DFT results

crystal & space group & case & functional & remark & result \\
\hline
1L MoS$_2$ covered by amorphous SiO$_2$ & - & S atom (bonded to 1 F at 1.57 Å and 3 Mo at 2.33 to 2.34 Å; bonded to the added F; 1.8 Å into the monolayer MoS2 from the interface) at an S vacancy with added 2 F (charge +2; 1.2 Å into the monolayer MoS2 from the interface) in a stack & r2SCAN ΔSCF on HSE06+D3(BJ) geometries & atoms' shifts narrowly missed their lab check; one small model of the interface; a final state kept from drawing electrons into an empty level & S 2p binding energy shift with respect to the same atom without the defect 3.77 eV \\
amorphous HfO2 on amorphous Al2O3 & - & O atom (bonded to 4 Hf at 2.06 to 2.51 Å; 2.6 Å from the defect's centre; 4.3 Å into the amorphous HfO2 from the interface) at an O vacancy (charge -2; spin moment 2 μB; 5.1 Å into the amorphous HfO2 from the interface) in a stack & PBEsol ΔSCF on HSE06 geometries & atoms' shifts narrowly missed their lab check; one small model of the interface; includes a wider rearrangement of the stack & initial-state component of the O 1s binding-energy shift, referenced to the average peak position inside the pristine a-HfO$_2$ -0.19 eV; O 1s final-state shift, referenced to the mean peak position in the interior of the pristine amorphous HfO$_2$ -0.14 eV \\
reaction CoCp(CO)2(g) + 4 SiH3Cl(g) → CoSi2(s) + CpH(g) + 2 SiCl2(g) + 2 CO(g) + 11/2 H2(g) & - & - & ωB97M-V with measured sublimation enthalpies and rev-vdW-DF2's formation energy of the solid & this method missed its lab check & Δ$_r$H(298 K) 0.93 eV \\
decomposition of surface-bound Ir(CH$_2$CHCH$_2$)(CO)$_3$ to surface-bound Ir(CH$_2$CHCH)(CO)$_3$ and H on Ir(211) with 7.7 coadsorbed CO per nm² & - & cell cross-section 1.82 nm^2 & r2SCAN+rVV10//rev-vdW-DF2 & the same calculation in rev-vdW-DF2 missed its lab check on clean surfaces' barriers; an adsorbed state may be short-lived; it may split as it lands; only an estimate, as no saddle converged & E$_{TS}$ − E$_{IS}$, with the adsorbed reactant as initial state 1.16 eV \\
Si$_{0.5}$Ge$_{0.5}$(100)-2×1 with one H saturating the dangling bond of each dimer atom & - & etch step (*Si)GeH3 + *Ge-H → *Si + *Ge + GeH4(g) (GeH4 leaving, with a neighbour's H; once the site has reacted with 2 H2), scission of the 2.40 Å bond at the Ge with starting bonds Ge-H 1.53, 1.53, 1.54 Å and Ge-Si 2.40 Å, in-plane cell area 1.22 nm² & r2SCAN+rVV10 & may include the relief of strain in an etched pit; one random arrangement of the alloy & zero-point energy correction to ΔE$_{rxn}$, products separated -0.07 eV \\
zincblende gallium arsenide & - & Os substituting for Ga, charge 0, spin 1/2, about C3v symmetry, nucleus: As with 4 Ga at 2.45 to 2.46 Å, 6.24 Å from the atom with the most spin, mean of 3 alike & HSE06 & sensitive to the k-mesh & ⁷⁵As nuclear quadrupole coupling constant 6.07 MHz; asymmetry of the EFG tensor 0.36; Voronoi spin population of the atom 0.018 electrons; integrated s spin density inside the atomic PAW sphere 0.003 electrons; l = 1 component of the spin population in the atom's PAW sphere 0.008 electrons \\
a-In-Ga-O (cation ratio In:Ga = 2:1) & - & O atom (of a hydroxyl; neighbours In at 2.19 Å (which has 6 O), In at 2.20 Å (6 O), In at 2.34 Å (4 O); H at 0.974 Å; 0.97 Å from the defect) at interstitial H (charge -1; as a hydroxyl; nearest metals In at 2.5 Å, Ga at 2.6 Å, In at 2.6 Å, In at 2.7 Å and In at 3.3 Å) & r2SCAN ΔSCF & a learned potential made the glass; metals trap two of the electrons, and in HSE06 such forms are almost never as stable as charge +1; without the cell's charged background, about 0.2 eV higher per unit of positive charge & core-electron binding energy shift ΔCEBE of O 1s from the O mean in the defect-free film 0.99 eV \\
SiH$_3$Cl adsorbed on the silicon-terminated (112) face of tetragonal MoSi$_2$ already covered with 8.1 chlorine atoms per square nanometer & - & cell cross-section 1.24 nm^2 & RPBE//rev-vdW-DF2 & the same calculation in rev-vdW-DF2 missed its lab check on clean surfaces; the surface itself rearranges; the layer has a lower arrangement that the search missed; may include a further rebuilding of the surface & binding energy to the surface (negative if bound) 0.28 eV; E$_{ads}$ − E$_{ads}$(clean surface), positive if weaker 0.14 eV \\
hydroxylated Al$_2$O$_3$(0001) of the α phase, with 15.3 bridging OH groups per nm² & - & reaction O-H* + Al(acac)3 → O-Al(acac)2* + Hacac (first ligand exchange), slab area 1.37 nm² per cell & RPBE//r2SCAN+rVV10 & not checked against measurements; other bonds change too & energy of the separated products relative to the separated reactants 1.74 eV; energy of the adsorbed products relative to the separated reactants, prior to desorption 2.74 eV; ΔE for desorption of the volatile product -0.99 eV \\
α-cristobalite SiO2(101) with 4.9 F per nm² & - & ligand transfer F* + Si(CH3)3(OCH3) → OCH3* + SiF(CH3)3, which hands OCH3 to a top Si atom (originally bonded to 3 O and 1 F), 1.63 nm² cell & r2SCAN+rVV10 & - & zero-point energy correction to the activation barrier, relative to the adsorbed state -0.02 eV; ZPE correction to the transition-state energy (vs. separated reactants) -0.02 eV; ZPE contribution to the adsorption energy of the unreacted adsorbed state 0 eV; ZPVE correction to ΔE$_{rxn}$ (separated products relative to separated reactants) 0.00 eV \\
In on Cu's site in amorphous Cu50Ta50 & - & mean over sites & PBEsol on r2SCAN geometries & not checked against measurements; a learned potential made the glass; only 1 site gave a value; sites were chosen for an easy hop of the host's atom & binding energy to a neighboring Cu vacancy (positive = attractive) -0.10 eV; ΔE‡ for the hop into a neighboring Cu vacancy 0.79 eV \\
GaN(0001) with 75 % Cl coverage relative to top-layer Ga & - & etch step *GaCl + *N + HF(g) + HF(g) → *GaCl-F + *N-H + HF(g), where F is shared with Ga and Ga (HF splitting its H-F bond over GaCl and N, with a second HF as the proton's relay), initial N site coordination: 4 Ga at 1.93/1.94/1.95/1.98 Å, A$_{cell}$ = 1.05 nm² & r2SCAN+rVV10 & other bonds change too; the polar slab has an unscreened field; the product isn't quite the equation's & ZPVE correction to ΔE$_{rxn}$ (separated products relative to separated reactants) 0.12 eV \\
an O vacancy in amorphous In-Ga oxide (In:Ga = 1:5) & - & 180-atom sample no. 7 & r2SCAN + transition-state theory & a learned potential made the glass; not checked against measurements & lg(D / cm² s⁻¹) at 100 °C for q = +2 -20.3; lg(D / cm² s⁻¹) at 200 °C for q = +2 -16.7; lg(D / cm² s⁻¹) at 300 °C for q = +2 -14.3 \\
zirconium & P6$_3$/mmc & substitutional Ge & r2SCAN & - & local magnetic moment on Ge 0 μ_B; relaxation volume -12.7 Å^3; nearest Ge–Zr separation 3.09 angstrom \\
bare Cu(111) & - & surface Cu atom (bonded to 9 Cu, and to Si of the adsorbate; level with the adsorbate-free surface's top heavy atom; one of 2 alike) beside the adsorbed product of the step SiH2Cl* → SiH2* + Cl* (earlier: SiH2Cl2 dissociates at its bond to Cl), coverage 1.14 per nm² & RPBE ΔSCF on r2SCAN+rVV10 geometries & its lab check passed, but had no case like this; the product may have lower forms & Cu 2p3/2 core-level binding energy (CLBE, Fermi-level reference, aligned to one measured peak) 932.99 eV; copper 2p3/2 core-electron binding energy shift (ΔCEBE) from the same level in the substrate 0.18 eV \\
bare Rh(111) surface & - & C atom (in a molecule with no bond to the surface; bonded to H, N and 2 C; one of 2 alike) of intact adsorbed SiH3(NiPr2), adsorbed at a surface density of 1.01 × 10¹⁴ per cm² & PBEsol ΔSCF on r2SCAN+rVV10 geometries & not checked against measurements; at best metastable, as a reacted form is lower & core-level C 1s binding-energy shift (relative to C bonded to H, N and 2 C in gaseous SiH3(NiPr2), after adding the adsorbate-free surface's work function) -1.16 eV \\
product-complex minimum on the gas-phase potential energy surface for the protolysis MoHCl$_3$ + H$_2$ → MoH$_2$Cl$_2$ + HCl & - & triplet electronic state & PW6B95-D3(BJ)//ωB97X-D3(BJ) & not checked against measurements & relative enthalpy ΔH at 298 K (isolated reactants taken as zero) 112.4 kJ/mol \\
rutile tin dioxide & - & migration of the Mn interstitial, path: the lowest for long-range travel along one line, charge +2 & HSE06 & the supercell may bias an open shell's anisotropy; not checked against measurements & slope of migration energy vs. tensile biaxial strain in the (001) plane -4 meV/%; change in migration barrier per unit tensile strain, uniaxial stress along [100] -1 meV/% \\
LaCl3(10-10) & - & reaction La* + 3 Cl* + H2(g) → La vacancy + LaHCl2(g) + HCl(g) at a top La atom (originally bonded to 8 Cl), 1.96 nm² cell & r2SCAN+rVV10 & this method missed its lab check on which materials etch & overall reaction energy, normalised to the number of atoms removed 7.42 eV \\
amorphous mixed oxide of indium, gallium and zinc in the atomic proportions 1:3:6 & - & O atom (bonded to 3 Zn; 3.21 Å from the defect) at an O vacancy (charge +2; the missing O was bonded to 4 Zn; nearest metals Zn at 2.4 Å, Zn at 2.8 Å, Zn at 3.0 Å, Zn at 3.1 Å and Ga at 3.6 Å) & r2SCAN & not checked against measurements; a learned potential made the glass; includes a lasting rearrangement of the glass; without the cell's charged background, about 0.2 eV higher per unit of positive charge; with the core hole its sign may differ & initial-state O 1s core-level shift (CLS) from the mean O binding energy in the defect-free film -0.26 eV; initial-state chemical shift of the O 1s XPS binding energy from the same atom's defect-free value 0.22 eV \\
Ge(100)-(2×1), with one OH and one H on each dimer, and every OH on the same side of the row & - & surface O atom (bonded to Ge, and to Zr of the adsorbate; 0.1 Å above the adsorbate-free surface's top heavy atom) beside the adsorbed product of the step O-H* + ZrCl4 → O-ZrCl3* + HCl, coverage 0.78 per nm² & PBEsol ΔSCF on r2SCAN+rVV10 geometries & its lab check passed, but had no case like this; the product may have lower forms & O 1s binding energy (referenced to the vacuum level of the adsorbate-free surface, calibrated to one measured line) 535.23 eV \\
β-Si$_3$N$_4$(0001) with NH$_2$ and NH coverages of 6.0 and 6.0 nm⁻² & - & band of the symmetric N-H stretch of hydrogen-bonded NH2 bonded to Si (one mode per cell) at the reacting site after the step N-H* + Si(nPr)(OMe)3 → N-Si(nPr)(OMe)2* + MeOH, supercell cross-section 1.5 nm² & PBEsol & not checked against measurements; the product may have lower forms; rough, from few k-points & infrared intensity per cell, sum of the two in-plane polarizations 2.2 km/mol \\
MgO & Fm-3m & vacancy of Mg, net spin 1 μB at charge -1 and 0 μB at charge -2 & HSE06 & from an extrapolated curve; such barriers missed their lab check, and real ones can be far lower & ΔE$_b$ for hole capture, q = -2 (classical, from potential energy curves along the configuration coordinate) 0.01 eV; Marcus hole-capture barrier, q = -2 0.00 eV \\
one additional B atom incorporated in an amorphous Ti$_{35}$Al$_{15}$N$_{50}$ matrix & - & in one cell, at the highest saddle of the easiest endless path, with nearby atoms N 1.37, Ti 2.00, Ti 2.06, Ti 2.18, Ti 2.40 Å away, without zero-point energy & RPBE on rescaled r2SCAN geometries & not checked against measurements; a most stable site has a host atom moved to another place, and a lower one may have been missed; for H in metallic glasses such barriers are mostly above the measured ones; a learned potential made the glass & activation energy for diffusion 2.51 eV \\
elementary step CH3C(CH2)NCCH3* → CH3CNC(CH2)CH2* + H* on the Al/Cu-terminated θ-CuAl2(101) surface & - & - & RPBE//rev-vdW-DF2 & not checked against measurements & ΔE of reaction with adsorbates at infinite separation 0.21 eV \\
H$_2$O$_2$/F⁻ oxidation of the Si-Si bond in the silicon cluster model SiH$_2$(OH)-SiH$_3$, in water & - & 3 extra waters included explicitly, relative to the preassociated etchant at 1 M, multistep oxidation path & r2SCAN-D4/SMD//B3LYP-D4 & this method missed its lab check; the change with temperature is unreliable & log₁₀(k$_{TST}$/s⁻¹) per bond (80 °C, [preassociated etchant] = 1 M) 4.1 \\
pristine (11$\bar{2}$0) facet of AlN & - & reaction PH3(g) → PH2* + H* (dissociative adsorption; PH2 goes to the Al atom and H to the N atom) at two bonded surface atoms (bare Al and bare N), slab area 1.07 nm² per cell & r2SCAN+rVV10 & - & zero-point correction to the barrier height measured from the adsorbed reactants -0.12 eV; ZPE correction to the TS energy (relative to separated reactants) -0.03 eV; vibrational zero-point contribution to the adsorption energy ΔE$_{ads}$ in the pre-reaction complex 0.09 eV; zero-point correction to the reaction energy from the separated reactants to the product 0.11 eV \\
WOF$_4$* dissociation into WOF$_3$* and F* on the Si-terminated (112) surface of tetragonal WSi$_2$ with 5.6 preadsorbed I atoms per nm² & - & cell cross-section 1.24 nm^2 & r2SCAN+rVV10//rev-vdW-DF2 & the same calculation in rev-vdW-DF2 missed its lab check on clean surfaces' barriers; the layer has a lower arrangement that the search missed; the surface itself rearranges; the layer rearranges into a higher form than its reference, and a lower one may exist; may include a further rebuilding of the surface; it binds differently on the clean surface; the clean surface's value is doubtful & ΔE$_{TS}$ relative to the clean surface (gas-phase reference for both) 1.36 eV \\
Si3Ge (P-4m2) with Be on 6.25% of the Ge sites (7.5×10²⁰ cm⁻³) & - & ordered alloy, periodic array of neutral dopants, at the undoped r2SCAN lattice, no spin-orbit coupling & r2SCAN & the same calculation in HSE06 missed its lab check & computed band gap change of the undoped host at the same hole concentration in a jellium background 0.031 eV; hole optical mass in the jellium-doped pure host at equal carrier density 0.376 m_e; unscreened Drude plasma frequency of the pure host with equivalent jellium-compensated hole doping 2.35 eV \\
amorphous InGaZnO4 with 6.9 OH per nm² & - & band of the twist of CH2 bonded to C and N (mixed with the wag of CH2 bonded to C and N; the higher in wavenumber of 2 such; one mode per cell) at the reacting site before the step O-SiH2(NEt2)* + H2O → O-SiH2(OH)* + HNEt2 (earlier: SiH2(NEt2)2 binds at O-H and loses NEt2 as HNEt2), 1.2 nm² cell & PBEsol & not checked against measurements; one small patch, and a learned potential made the glass; rough, from few k-points & infrared intensity per cell, sum of the two in-plane polarizations 0.4 km/mol \\
vanadium disilicide & P6$_2$22 & freestanding (10$\bar{1}$0) thin film (t = 1.13 nm), 17-layer slab, Si-terminated on both sides, outermost Si–Si interlayer spacing 0.64 Å before relaxation & PBEsol on rescaled r2SCAN geometries & functionals differ widely on its moments & DOS at E$_F$ 0.826 states/(eV atom) \\
OH-terminated m-HfO$_2$($\bar{1}$11) (terminal OH: 2.3 nm⁻², bridging OH: 2.3 nm⁻²) & - & C atom (in C5H12CuSi; bonded to 3 H and Si; one of 3 alike) of the adsorbed product of the step O-H* + Cu(hfac)(vtms) → O-Cu(vtms)* + Hhfac (vtms = vinyltrimethylsilane), adsorbed at a surface density of 0.76 × 10¹⁴ per cm² & HSE06 ΔSCF on r2SCAN+rVV10 geometries & not checked against measurements; the product may have lower forms & core-level C 1s binding-energy shift (relative to C bonded to 3 H and Si in gaseous Cu(hfac)(vtms)) -0.40 eV \\